## amorphous indium gallium oxide with an atomic In:Ga ratio of 3:1, In atom (bonded to 5 O; to 4 O without the defect; 3.32 Å from the defect) at interstitial H (charge -1; as a hydroxyl; nearest metals Ga at 2.3 Å, In at 2.6 Å, In at 2.8 Å, Ga at 3.0 Å and In at 3.3 Å)
HSE06 on r²SCAN geometries results
remark: such values missed their lab check, which had only other elements; a learned potential made the glass; the structure isn't a minimum in HSE06; it may ionize in a larger cell; metals trap two of the electrons, and in HSE06 such forms are almost never as stable as charge +1; includes a lasting rearrangement of the glass
quadrupole coupling constant C_Q of ¹¹⁵In: -139 MHz